ZrWS2Te2 (P-6m2) (lattice fixed to that of WMoS2Te2) was studied in optB88-vdW, where its DOS near EF (about ±0.2 eV) equals 0.625 states/eV per atom.